compound  symmetry  system  theory  remark  result  measured
ZrTi2O6  C2/m  (10-1) surface  DFT-r2SCAN  -  specific surface energy 0.89 J/m²  -
ordered MgSiAs1.5P0.5  No. 5  substitutional Rh impurity at the Si site (RhSi)  the study of a defect (r2SCAN, along one configuration coordinate)  -  full width at half maximum of the defect emission at 300 K 0.25 eV; Huang-Rhys factor of the defect 7.0  -
rutile magnesium fluoride  No. 136  -  r2SCAN+rVV10  -  density ρ 3.21 g cm⁻³; energy relative to competing phases -3810 meV atom⁻¹; cohesive energy of the solid 5.07 eV per atom  density 3.18 g/cm³ (Irtran-1), cohesive energy 4.91 eV per atom (heats of formation)
Cs2MgTe2  No. 72  start: r²SCAN  G₀W₀@r2SCAN  -  minimum direct band gap Eg (G0W0 on r2SCAN) 4.25 eV; r2SCAN-based G0W0 direct–fundamental gap difference 0.25 eV  -
ZnMoN2  No. 186  (10-15) facet  r2SCAN+rVV10  -  specific surface energy 2.52 J/m²  -
4H-zinc(II) sulfide  No. 186  -  r2SCAN+rVV10  -  flatness of the equilibrium crystal habit 1; average surface energy γ_avg of the Wulff particle 0.77 J/m²; formation energy ΔEf for a 5 nm crystallite -0.850 eV per atom  -
Y3Au3Sb4  I-43d  -  r2SCAN+rVV10  -  magnetization M 0.00 μ_B/atom  -
Y16Mo15SbO48  P-1  (10-1) surface  r2SCAN+U  may be polar  specific surface energy 1.49 J/m²  -